Calculations on Cr3ZnB in #63 with r²SCAN yield a ΔE_f of 0.18 eV per atom.

With r²SCAN, we obtain for ZrFe4Si2 in #136 (non-spin-polarized) a ΔE_f of -0.17 eV per atom.

Calculations on CaMgCu4 in F-43m with revTPSS yield a ΔE_f of -0.08 eV per atom.

Calculations on TaSiAs in P4/nmm with r²SCAN yield a ΔE_f of -0.55 eV per atom.

With r2SCAN+U, we obtain for NiFe2SiO6 in #2 a ΔE_f of -2.01 eV per atom.

Calculations on Mg3RuO5 in #12 with r²SCAN yield a ΔE_f of -2.28 eV per atom.

Calculations on CaIrAl2 in Cmcm with r²SCAN yield a ΔE_f of -0.77 eV per atom.

Calculations on Cu3CdSbS5 in #81 with r2SCAN+rVV10 yield a ΔE_f of -0.39 eV per atom.

Experiment gives Cu2O (Pn-3m) a formation enthalpy of -167 kJ/mol, or -0.577 eV/atom (Cu2O type, 298 K). Calculations on cuprite (Cu2O) with r2SCAN+U yield a ΔE_f of -0.54 eV per atom.

Calculations on CuGaGeP3 in #2 with r2SCAN+rVV10 yield a ΔE_f of -0.23 eV per atom.

With r²SCAN, we obtain for BaMn3Se4 in #152 a ΔE_f of -1.29 eV per atom.

With r²SCAN, we obtain for SrMg2N2 in P-3m1 (no spin) a ΔE_f of -0.87 eV per atom.